HfTi2TaN4 (P-3m1) | DFT-r2SCAN | rigidity modulus: 197 GPa | Young's modulus: 486 GPa
Sc2Zr2GeO6(BO3)2 (C2), (100) surface | DFT-r2SCAN | surface energy σ: 1.18 J m-2
La3 Mg2 O14 Sb3 (R-3m, no. 166) | DFT-HSE06 | calculated electronic band gap: 4.61 eV
B14 Ir2 W5 (Cmcm, no. 63) | time-dependent r²SCAN | main EELS peak energy (TDDFT): 26.3 eV
Al1 Os4 Si3(111) surface (P4/mmm, no. 123) | DFT-r2SCAN | vacuum work function: 4.98 eV
Sn1 Te4 Y2 (R-3m, no. 166) | r²SCAN+rVV10 | net magnetization: 0.00 μB per atom
Mo1 Si4 Ti1 (Cccm, no. 66) | DFT-r2SCAN | formation enthalpy: -0.43 eV/atom
B2O3-II | r²SCAN, of the electrons alone, at long wavelengths | birefringence: 0.030 | index of refraction (n): 1.700 [experimental value: B2O3 (amorphous): refractive index 1.45 (glass); B2O3 (hexagonal, P3121): size of the birefringence 0.033]
Al1 Nb3 Ti2(11-20) surface (P-3m1, no. 164) | DFT-r2SCAN | vacuum work function: 4.24 eV
Li1 Pt4 Te4 (R-3m, no. 166), spin-orbit: if heavy | the Boltzmann equation for a metal (on r²SCAN's electron-phonon coupling, with PBEsol's spin-orbit correction) | phonon-limited electrical resistivity at room temperature (r2SCAN, including any spin-orbit correction): 20.39 μΩ-cm | e-ph-limited resistivity at room temperature, minimised over current direction: 16.00 μΩ-cm | electrical resistivity anisotropy ratio (max/min): 2.82 | conduction-electron mean free path at room temperature calculated with r2SCAN plus any correction for spin-orbit interaction: 8.6 nm | electron Drude lifetime τD at room temperature from r2SCAN, with spin–orbit correction if any: 12.0 fs | ρ(300 K) for 8 nm × 8 nm wire (r2SCAN, SOC-corrected where applicable): 30.9 μΩ-cm
Ge2 O6 Ti1 (Cmmm, no. 65), temperature: 300, grain: 20 | Boltzmann equation in the hybrid HSE06 | average lattice thermal conductivity at room temperature from the Boltzmann transport equation (HSE06): 20.78 W/(m K) | lowest principal lattice thermal conductivity (LTC) at room temperature from an HSE06 phonon BTE calculation: 14.89 W/(m K) | max-to-min anisotropy ratio of the phonon thermal conductivity at room temperature from HSE06 BTE calculations: 2.08 | average phonon linewidth as a percentage of frequency at room temperature from a BTE calculation at the HSE06 level: 1.85 % | average lattice thermal conductivity at room temperature for a grain size of 20 nm (HSE06): 8.3 W/(m K)
Ga2 Ge2 S1 Se1 (R3m, no. 160) | DFT-HSE06 | calculated Eg (direct): 0.94 eV | calculated band gap with SOC: 0.83 eV